Computed values

CuGeOS [P4/nmm] | rev-vdW-DF2 | V/N: 17.9 A^3/atom
barium monosulfide [P6_3/mmc], +4.5% shear strain between [0001] and [11-20] | SCAN0 | calculated Eg: 3.71 eV [observed: unstrained BaS (NaCl type, Fm-3m): band gap 3.81 eV (single crystal, 2 K, indirect, X conduction band to Gamma valence band)]